tungsten-doped SnO2 (space group P42/mnm) with 6.25% of the tin substituted (1.7×10²¹ dopant atoms/cm³), neutral dopants in a periodic supercell, undoped r2SCAN lattice parameters, without SOC; r2SCAN (remark: not checked against measurements; dopant states pin the Fermi level, so the carrier count is an estimate); mean energy of the minority-spin W d level in the conduction band (above the valence band edge): 4.13 eV; bottom of the minority-spin W d level in the conduction band (above the valence band edge): 3.68 eV; top of the minority-spin W d level in the conduction band (above the valence band edge): 4.51 eV; electron filling of the minority-spin tungsten d level within the conduction band: 0.0 %; share on W of the minority-spin W d level in the conduction band: 64 %